Calculated properties

ordered WS$_{0.75}$Se$_{1.25}$ [P3m1], (0001)-plane biaxial strain: +1% | revTPSS | hole effective mass (harmonic mean over directions): 0.765 m_0
alpha-BiBO [C2], (100)-plane biaxial strain: +0.75% | DFT-PBEsol | hole effective mass (harmonic mean over directions): 1.619 m_0
ordered Sn$_{0.2}$Si$_{0.8}$C [I$\bar{4}$] | PBE+D3(BJ) | hole effective mass (harmonic mean over directions): 0.481 m_0
monoclinic zirconium oxide, sheared by +2.4% between the [010] and [001] axes | DFT-PBE (remark: doubtful: the differences between the cells may be largely numerical noise or rounding) | hole effective mass (harmonic mean over directions): 2.598 m_0
MgZnSSe [P3m1] | DFT-PBE | hole effective mass (harmonic mean over directions): 0.462 m_0
GeO$_6$Si$_2$ [C222], (001)-plane biaxial strain: +3% | DFT-PBE (remark: doubtful) | hole effective mass (harmonic mean over directions): 2.688 m_0
Br$_2$GeI$_2$Sn [R3m], under uniaxial strain of +2.4% in the [1$\bar{1}$00] direction, other dimensions fixed | rev-vdW-DF2 (remark: doubtful) | hole effective mass (harmonic mean over directions): 1.639 m_0
ordered In$_{0.5}$Ga$_{1.5}$O$_3$ [R3] | GLLB-SC (remark: doubtful) | hole effective mass (harmonic mean over directions): 1.763 m_0
Al$_3$Ga$_2$In$_2$P$_7$ [I$\bar{4}$m2], -3% strain applied along the [001] axis | DFT (LDA) | hole effective mass (harmonic mean over directions): 0.382 m_0
Li$_2$NbO$_6$Ta [R3] | DFT-PBE | hole effective mass (harmonic mean over directions): 1.814 m_0
AlGaMg$_2$O$_8$Sc$_2$ [Pm], +1.6% strain applied along the [100] axis | DFT (LDA) (remark: doubtful) | hole effective mass (harmonic mean over directions): 2.027 m_0
ordered Bi$_2$Te$_{1.5}$Se$_{1.5}$, sheet | DFT-PBE | hole effective mass (harmonic mean over directions): 1.379 m_0
C$_2$Cs$_2$Pt [P$\bar{3}$m1] | PW91 (remark: doubtful) | hole effective mass (harmonic mean over directions): 0.396 m_0
MgO$_8$W$_2$Zn [P2], +2% biaxial strain parallel to (001), zero out-of-plane strain | DFT-PBEsol (remark: doubtful) | hole effective mass (harmonic mean over directions): 2.391 m_0
S$_2$SeSn$_4$Te [Pm], (100)-plane biaxial strain: +1% | GLLB-SC | hole effective mass (harmonic mean over directions): 0.471 m_0
ordered Ge$_{0.5}$Si$_{2.5}$N$_4$ [Pm], +2.4% biaxial strain parallel to (010), zero out-of-plane strain | GFN1-xTB (tight binding) | hole effective mass (harmonic mean over directions): 1.944 m_0 | E$_{strained}$ − E$_{unstrained}$: 17.52 meV/atom | mean in-plane stress σ$_∥$ (positive = tensile): 9.609 GPa
Ga$_3$InN$_6$Sc$_2$ [Pm], (010)-plane biaxial strain: -0.75% | DFT-PBEsol (remark: doubtful) | hole effective mass (harmonic mean over directions): 0.652 m_0
lithium tellurite [Cmm2] | revTPSS | hole effective mass (harmonic mean over directions): 1.247 m_0
Ga2Al2SnO8 [C2/m], +3% uniaxial strain along [001] | mBJ (remark: doubtful) | hole effective mass (harmonic mean over directions): 3.158 m_0
ceria (cerium(IV) oxide) [Fm$\bar{3}$m], (111)-plane biaxial strain: +2% | MS2 (remark: doubtful) | hole effective mass (harmonic mean over directions): 1.416 m_0
LiSbTe$_2$ [R$\bar{3}$m] | DFT (r2SCAN) | hole effective mass (harmonic mean over directions): 0.549 m_0
ordered Mg$_{0.5}$Zn$_{0.5}$O [Cm] | DFT-PBEsol (remark: doubtful) | hole effective mass (harmonic mean over directions): 0.893 m_0
antifluorite Mg2Sn [Fm-3m], at 1.5 GPa | DFT (r2SCAN) (remark: doubtful: the gap is so narrow that the bands may be inverted) | hole effective mass (harmonic mean over directions): 0.190 m_0 [experimental value: Mg2Sn (CaF2 type, Fm-3m) at ambient pressure: hole mass = 1.3 m_e (single value for the two degenerate upper valence bands)]
scheelite-type AgTcO4 [I41/a] | DFT-PBEsol | hole effective mass (harmonic mean over directions): 2.053 m_0